Simulation summary

When a surface Ti atom (bonded to 5 O, and to O of the adsorbate; 1.6 Å below the adsorbate-free surface's top heavy atom) beside the adsorbed product of the step O-Ti(NMe2)3* + O3 → O-Ti(NMe2)2(NMeCH2-OOOH)* (earlier: Ti(NMe2)4 binds at O-H and loses NMe2 as HNMe2) on hydroxylated anatase TiO2(001), with 4.7 terminal OH per nm² (coverage 0.78 per nm²) is calculated with PBEsol ΔSCF on r2SCAN+rVV10 geometries (remark: its lab check passed, but had no case like this; the real surface's full reconstruction is left out; its calibration, in a metal, may not carry over; the product may have lower forms; less sure, as electrons probably drifted into a level that the hole pulls down; less sure for a transition metal in a compound), the core-level Ti 2p3/2 binding energy (from the vacuum level of the adsorbate-free surface, calibrated to one measured line) is 463.07 eV.

We ran PBEsol ΔSCF on r2SCAN+rVV10 geometries on a surface Ti atom (bonded to 8 Si, and to S of the adsorbate; 0.1 Å below the adsorbate-free surface's top heavy atom) beside adsorbed atomic S on bare C54-TiSi2(001) (coverage 0.64 per nm²) (remark: its lab check passed, but had no case like this; the thin slab distorts; the surface is metastable, as it has a lower form; its calibration, in a metal, may not carry over) and found that its core-level Ti 2p3/2 binding energy (from the Fermi level, calibrated to one measured line) is 453.76 eV.

We ran PBEsol ΔSCF on r2SCAN geometries on a Ti atom (bonded to 1 O at 1.92 Å and 4 N at 2.00 to 2.29 Å; bonded to the added N; in the electrode's outer plane that the polarization points away from) at interstitial N (1.4 Å outside the electrode's outer plane that the polarization points away from) in a stack of orthorhombic Hf0.5Zr0.5O2 between TiN(111) electrodes with 5.6 more O per nm² (remark: atoms' shifts narrowly missed their lab check; one small model of the interface; the oxide has a head-to-head domain wall; includes a wider rearrangement of the stack; atoms move off their sites) and found that its core-level Ti 2p3/2 binding energy (from the Fermi level, calibrated to one measured line) is 455.40 eV, its core-level Ti 2p binding-energy shift (relative to the mean line inside the electrode without the defect) is -0.19 eV, its initial-state part of the Ti 2p shift (relative to the mean line inside the electrode without the defect) is -0.17 eV and its final-state (screening) part of the Ti 2p shift (relative to the mean line inside the electrode without the defect) is -0.02 eV.

We ran r2SCAN ΔSCF on r2SCAN+rVV10 geometries on a surface Ti atom (bonded to 5 N, and to Cl of the adsorbate; 0.1 Å below the adsorbate-free surface's top heavy atom; one of 2 alike) beside the adsorbed product of the step TiCl3* → TiCl2* + Cl* (earlier: TiCl4 dissociates at its bond to Cl) on pristine TiN(100) (adsorbate coverage of 0.86 per nm²) (remark: its lab check passed, but had no case like this; its calibration, in a metal, may not carry over; the product may have lower forms) and found that its core-level Ti 2p3/2 binding energy (from the Fermi level, calibrated to one measured line) is 454.85 eV.